First-principles data

YScGaN3 [P3m1] by PBE → hole mass (harmonic mean over directions) 0.628 m_e
BiPS4 [Cmcm] by PBEsol → hole mass (harmonic mean over directions) 0.980 m_e
MgZnSn2O6 [R3, no. 146], +0.75% biaxial strain parallel to (0001) by PBEsol → hole mass (harmonic mean over directions) 2.021 m_e, energy relative to the unstrained cell 1.370 meV/atom, mean in-plane stress, positive in tension 2.590 GPa
WMoSe4, sheet, +1.6% biaxial strain in its plane by optB86b-vdW → hole mass (harmonic mean over directions) 0.515 m_e
PbCdTe2 [P3m1, no. 156] by LDA (remark: doubtful) → hole mass (harmonic mean over directions) 0.416 m_e
InGa5Te6, atomically thin sheet by LDA → hole mass (harmonic mean over directions) 0.370 m_e
B1 BaO by LDA → hole mass (harmonic mean over directions) 0.933 m_e
Y2PbSnO6 [R32, no. 155] by r2SCAN → hole mass (harmonic mean over directions) 2.799 m_e
InGa2AlO6 [R3, no. 146] by PBEsol+D3(BJ) (remark: doubtful) → hole mass (harmonic mean over directions) 1.509 m_e
Ba4SrZr5O15 [Cmmm, no. 65], +2.25% biaxial strain parallel to (001) by PBE → hole mass (harmonic mean over directions) 1.330 m_e, mean in-plane stress, positive in tension 6.606 GPa
CsRbF2 [P4/mmm, no. 123] by LDA (remark: doubtful) → hole mass (harmonic mean over directions) 1.843 m_e
molybdite (MoO3), +1.8% [010]/[100] shear strain by rev-vdW-DF2 → hole mass (harmonic mean over directions) 1.661 m_e, energy relative to the unstrained cell 0.511 meV/atom, shear stress 0.696 GPa
LiSrAlF6 [P-31c] by PBE (remark: doubtful) → hole mass (harmonic mean over directions) 7.227 m_e
HfZrSe4, atomically thin sheet, uniaxial ε = +2% along the shortest lattice translation by rVV10 → hole mass (harmonic mean over directions) 0.158 m_e
AlN [P6_3/mmc, no. 194], +0.75% [11-20] uniaxial strain by PBE → hole mass (harmonic mean over directions) 0.658 m_e, energy relative to the unstrained cell 0.743 meV/atom, uniaxial stress, positive in tension 3.793 GPa
Sc2SeTe2, atomically thin sheet, uniaxial strain of -2.4% in the sheet plane, transverse to the shortest primitive vector by PBEsol → hole mass (harmonic mean over directions) 0.159 m_e, energy relative to the unstrained cell 3.764 meV/atom, uniaxial stress, positive in tension -1.764 N/m
RbVCrO6 [Imma, no. 74] by r2SCAN+rVV10 (remark: doubtful) → hole mass (harmonic mean over directions) 0.914 m_e
RbCuMnS2 [I-4m2, no. 119] by vdW-DF-cx → hole mass (harmonic mean over directions) 1.151 m_e, largest spin moment on one atom 3.724 μB
WMoSe2Te2 [Cm], +2.4% uniaxial strain along [010] by GLLB-SC → hole mass (harmonic mean over directions) 1.370 m_e
InNbC2 [P6_3mc, no. 186] by RPBE → hole mass (harmonic mean over directions) 0.658 m_e
HfZr3O8 [C2/m], at 16 GPa by r2SCAN (remark: doubtful) → hole mass (harmonic mean over directions) 0.698 m_e
calcite CaCO3 [R-3c], +1.6% biaxial strain in the (0001) plane by PBE → hole mass (harmonic mean over directions) 2.518 m_e
delafossite CuTaN2 [R-3m], -3% uniaxial strain along [1-100], other dimensions held by r2SCAN → hole mass (harmonic mean over directions) 0.340 m_e, energy relative to the unstrained cell 14.61 meV/atom, uniaxial stress, positive in tension -12.46 GPa
GaAlNP [P3m1, no. 156] by LAK (remark: doubtful: the gap is so narrow that the bands may be inverted) → hole mass (harmonic mean over directions) 0.342 m_e
InGaAl2O6 [R3, no. 146], +3% [11-20] uniaxial strain by PBE (remark: doubtful) → hole mass (harmonic mean over directions) 1.681 m_e
ZnSn2GeO4 [Cm, no. 8] by PBE (remark: doubtful) → hole mass (harmonic mean over directions) 1.433 m_e
W2Mo2SeTe7 [P3m1, no. 156] by vdW-DF2 → hole mass (harmonic mean over directions) 1.318 m_e
ZrTi3O8 [C222, no. 21] by r2SCAN (remark: doubtful) → hole mass (harmonic mean over directions) 2.433 m_e
ZnHgBr4, atomically thin sheet by PBE → hole mass (harmonic mean over directions) 0.851 m_e
Pb2InPO6 [Pmm2, no. 25] by rev-vdW-DF2 (remark: doubtful) → hole mass (harmonic mean over directions) 2.232 m_e
LiMg6GaO8 [P4/mmm], -1% uniaxial strain along [110] by vdW-DF-cx → hole mass (harmonic mean over directions) 1.387 m_e
pre-perovskite PbTiO3 by MS2 → hole mass (harmonic mean over directions) 1.180 m_e